Compound; Space group; Method; Remark; Hole conductivity effective mass (directional harmonic mean) [m_e]
MgSnAt4; C2/m, no. 12; vdW-DF-cx; -; 0.586
K3AgH4; Imm2, no. 44; WC; doubtful; 1.375
FrAgSnCl5F; P1; r2SCAN+SOC; doubtful; 7.674
Sr2CaP2O8; R-3m; DFT-LDA; -; 1.886